First-principles data

1. silicon (001) (clean, 2x1 reconstruction), band of the rock of SiH3 bonded to Si (2 modes per cell) at the reacting site after the step Si2H6(g) → Si2H5* + H* (at neighbouring atoms of two dimers in one row (bare Si and bare Ge)), cell covering 2.4 square nanometres: r2SCAN+rVV10 (remark: the product may have lower forms) harmonic wavenumber (intensity-weighted mean) 494 cm-1, harmonic wavenumber with D in place of H 372 cm-1
2. SiO2(101) (α-cristobalite, 4.9 NH2/nm²), band of the rock of NH2 bonded to Si (mixed with the motion of the slab's own bonds; Si-N stretch of NH2 bonded to Si; 9 modes per cell), cell covering 1.6 square nanometres: DFT-PBEsol (remark: such values missed their lab check in r2SCAN+rVV10; one of several forms of this termination) harmonic wavenumber (intensity-weighted mean) 908 cm-1